First-principles data

We ran r²SCAN on Mg36MnIr17 (P4/mmm) and found that its E_f is -0.3 eV atom⁻¹.
When YCu4Zn2 (I4/mmm) is calculated with r2SCAN+rVV10, the volume is 14 Å³/atom.
We ran the study of adsorption in HSE06 (starting from r2SCAN's structures) on ThNi5Si3 (113) (Cmcm, #63) and found that its E_ads(H) from HSE06 is -0.87 eV, its CO adsorption energy (HSE06) is -2.02 eV and its difference in adsorption energy (H minus CO) at the HSE06 level is 1.15 eV.
When NaLi2LaBi2 (P-3m1, #164) is calculated with r2SCAN+rVV10, the E_f is -0.9 eV atom⁻¹.
When a neutral Pt vacancy in PdPt6Cu (Fm-3m) is calculated with r2SCAN with the RPA's correction, the platinum vacancy energy E_vac with the random-phase approximation (RPA) correction is 1.46 eV.
When Sc2TiN (Immm, #71) is calculated with r2SCAN+rVV10, the E_f is -1.1 eV atom⁻¹.
We ran r²SCAN on TiCrC2 (10-14) (R-3m, #166) and found that its electron work function is 4.3 eV.
When Cu2BeSiTe4 (I-4, #82) is calculated with DD-r2SCANH with spin-orbit coupling, the theoretical band gap Eg is 1.1 eV.
We ran an optimally tuned hybrid with spin-orbit coupling on Ba4Hf3O10 (I4/mmm, #139) and found that its theoretical band gap Eg is 5.9 eV.
We ran HSE06 on Cd2Ti3O8 (C2/m) and found that its theoretical band gap Eg is 4.2 eV.
We ran r2SCAN+U on MnAlSiO5 (Pnma) and found that its E_f is -2.8 eV atom⁻¹.
When CaZn2N2 (P-3m1, #164) is calculated with r2SCAN+rVV10, the crystallographic density Dx is 5.44 g/cm3, the decomposition energy (negative if stable) is -108 meV atom⁻¹ and the atomization energy per atom is 3.63 eV atom⁻¹.
We ran an optimally tuned hybrid (PBE-based, with a spin-orbit correction) on CuGe2P3 (Cc, #9) and found that its theoretical Eg^dir − Eg (optimally tuned hybrid) is 0.42 eV.
We ran r2SCAN+rVV10 on Li3AgSn (0001) (R3m, #160) and found that its surface formation energy is 0.7 J m⁻².
When Y on Nb's site in NbSe2Cl2 (P-1) is calculated with r2SCAN+rVV10, against HSE06's band edges, the acceptor level above the VBM is 1.07 eV and the trap depth of the deepest defect level, relative to the nearest band edge is 0.80 eV.
When PbZr3O7 (P21/m, #11) is calculated with r²SCAN, the volume is 15 Å³/atom.
When ZnMnGeO4 (100) (Pnma, #62) (slab: large) is calculated with the study of adsorption in HSE06+D4 (starting from r2SCAN's structures), the ΔE_ads(OH) at the HSE06-D4 level is 0.32 eV.
We ran r²SCAN on KC4O3N2H4I (P21/c, #14) and found that its bulk modulus K is 10 GPa.
We ran r²SCAN on CoOs (011) (Pmma, #51) and found that its electron work function is 5.0 eV.
When HfTi2O (001) (Cmmm, #65) is calculated with r²SCAN, the electron work function is 3.6 eV.
We ran HSE06 on CaYBiSe4 (Pnma, #62) and found that its theoretical band gap Eg is 2.4 eV.
We ran PBE0 on CoRh2O4 (Fd-3m) and found that its E_f is -1.2 eV atom⁻¹.
We ran r²SCAN on YPt3Al2 (P63/mmc, #194) and found that its E_f is -1.3 eV atom⁻¹.
We ran HSE06 on Pd2S3 (Pmmn) and found that its theoretical band gap Eg is 1.1 eV.
We ran HSE06+D3 on Ba2Bi2O2Te3 (C2/m, #12) and found that its magnetic moment per atom is 0.0 μ_B/atom.
When Mn13Ge2 (P-1, #2) is calculated with r²SCAN, the elongation of the Wulff polyhedron is 1.11, the flatness of the minimum-surface-energy crystal shape is 1.02, the dominant facet family's share of the equilibrium crystal shape (ECS) area is 15 %, the weighted surface energy γ̄ (Wulff shape) is 1.445 J m⁻² and the energy of formation for a particle 5 nanometres in size is 0.133 eV atom⁻¹.
We ran r2SCAN+rVV10 on Na2SnSe3 (Cc, #9) and found that its volume is 30 Å³/atom.
When Li2ZrS3 (C2/m, #12) is calculated with r2SCAN+rVV10, the E_f is -1.7 eV atom⁻¹.
When Ca2Ta2O7 (P21, #4) is calculated with r²SCAN, the theoretical band gap Eg is 3.9 eV.
We ran r²SCAN on Ti24Al6BC18 (P-62m, #189) (non-spin-polarized) and found that its volume is 12 Å³/atom.
When LiHoSe2 (R-3m, #166) is calculated with r2SCAN+rVV10, the bulk modulus K is 48 GPa.
We ran HSE06 on half-Heusler TiPtSn (F-43m) and found that its theoretical band gap Eg is 1.3 eV.